Calculated properties

Crystal	System	Functional	Remark	Result
added Re atom in a-TaN	relaxed from the largest voids, mean over sites	r²SCAN	a learned potential made the glass	Q<sub>B</sub>(Re) at the TS of the lowest-E<sub>a</sub> hop 0.25 e; volume enclosed by the zero-flux surfaces around Re at the lowest-barrier hop's saddle point 17.5 Å³; local magnetic moment of Re at the transition state of the lowest-barrier jump 0.0 μB; nearest-neighbor distance of Re at the saddle point of the lowest-barrier hop 2.07 angstrom
amorphous-phase InGaZnO<sub>4</sub>	O atom (bonded to 2 In, 1 Ga and 1 Zn; 3.75 Å from the defect) at an O vacancy (charge +2; the missing O was bonded to 1 In, 1 Ga and 1 Zn; nearest metals In at 2.1 Å, Ga at 2.3 Å, Zn at 2.4 Å, In at 3.0 Å and In at 3.4 Å)	HSE06 on r2SCAN geometries	such values missed their lab check; a learned potential made the glass	¹⁷O NMR quadrupolar coupling parameter C_Q -1.99 MHz